Simulation summary

ordered Hg₀.₅Cd₀.₅Se (No. 31), mobile electrons by r²SCAN + spin-orbit coupling (remark: The undoped crystal's own electrons and holes change the coefficient by 10 μV/K or more up to 10¹⁸ per cm³ at 600 K and up to 10¹⁹ at 900 K, and the second set's often at heavier doping and lower temperature too. Those values hang on the gap, and on giving electrons and holes the same relaxation time. r2SCAN usually makes a gap too narrow. HSE06 gives these bands a gap of 0.56 eV) => maximum power factor per unit relaxation time (PF/τ) for Seebeck magnitudes ≥ 100 μV/K at 600 K 1.8 ×10¹⁰ W/(m K² s), maximum power factor per unit relaxation time (PF/τ) for Seebeck magnitudes ≥ 100 μV/K at 900 K 3.6 ×10¹⁰ W/(m K² s)
Ag₅BiF₈ (No. 119), free holes by HSE06 + spin-orbit coupling => peak relaxation-time-normalized power factor at 300 K 10 ×10¹⁰ W/(m K² s), peak relaxation-time-normalized power factor at 600 K 20 ×10¹⁰ W/(m K² s), peak relaxation-time-normalized power factor at 900 K 24 ×10¹⁰ W/(m K² s)